## SrAgF<sub>4</sub> (I4/mcm)
PBEsol results
C33: 110.2 GPa
C44: 23.56 GPa
ν<sub>H</sub>: 0.343
longitudinal acoustic velocity (polycrystalline average): 4.412 km s⁻¹
polycrystalline transverse sound velocity: 2.155 km s⁻¹
Debye temperature from elastic constants: 290.4 K

## Zr<sub>2</sub>TiHfN<sub>4</sub> (P3m1)
PBEsol results
C33: 572.3 GPa
C44: 112.8 GPa
ν<sub>H</sub>: 0.258
longitudinal acoustic velocity (polycrystalline average): 7.412 km s⁻¹
polycrystalline transverse sound velocity: 4.231 km s⁻¹
Debye temperature from elastic constants: 627.6 K

## Zr<sub>3</sub>S<sub>5</sub>Te (P3m1)
rVV10 results
C33: 42.83 GPa
C44: 9.57 GPa
ν<sub>H</sub>: 0.251

## Li<sub>2</sub>CaMgBr<sub>6</sub> (R3)
PBEsol results
C33: 46.96 GPa
C44: 14.72 GPa
maximum zone-centre phonon frequency ω<sub>max</sub> of the modelled cell: 289.6 1/cm
ν<sub>H</sub>: 0.295
longitudinal acoustic velocity (polycrystalline average): 3.509 km s⁻¹
polycrystalline transverse sound velocity: 1.893 km s⁻¹

## CaScP (P4/nmm)
PBEsol results
C33: 111.0 GPa
C44: 45.04 GPa
free-carrier plasma energy averaged over all directions: 2.289 eV
ħω_p,ab: 2.366 eV
Drude plasma frequency for light polarized along c: 2.129 eV
direction-averaged ρλ: 20.93 10⁻¹⁶ Ω m²

## TaAu<sub>5</sub> (P4/mmm)
HSE06 results
C33: 199.0 GPa
C44: 59.04 GPa
ν<sub>H</sub>: 0.379
longitudinal acoustic velocity (polycrystalline average): 3.464 km s⁻¹
polycrystalline transverse sound velocity: 1.530 km s⁻¹
Debye temperature from elastic constants: 198.1 K

## ZrTi<sub>4</sub>MoN<sub>6</sub> (P3m1)
PBEsol results
C33: 486.5 GPa
C44: 216.2 GPa
ν<sub>H</sub>: 0.257
longitudinal acoustic velocity (polycrystalline average): 9.035 km s⁻¹
polycrystalline transverse sound velocity: 5.165 km s⁻¹
Debye temperature from elastic constants: 798.9 K

## CoIn<sub>2</sub> (I4/mcm)
PBEsol results
C33: 76.83 GPa
C44: 43.08 GPa
ν<sub>H</sub>: 0.166
longitudinal acoustic velocity (polycrystalline average): 3.631 km s⁻¹
polycrystalline transverse sound velocity: 2.299 km s⁻¹
Debye temperature from elastic constants: 286.0 K